Calculated properties

hybrid DFT (HSE06) run on WVNbTi (space group F4̄3m), -1.5% biaxial strain in the (001) plane finished: near-Fermi-level density of states (DOS, window half-width ≈ 0.2 eV) = 1.269 states/eV per atom, mean Fermi speed = 4.655 10⁵ m/s, strain energy per atom = 4.105 meV/atom, mean in-plane stress (negative in compression) = -3.028 GPa